r²SCAN+rVV10 gives CaOsN2 [Cm] (no spin) an E_form of -0.45 eV per atom.